rev-vdW-DF2 predicts that hexagonal Sn2TaSe2 (P6_3/mmc) has a V/N of 24 Å³ per atom.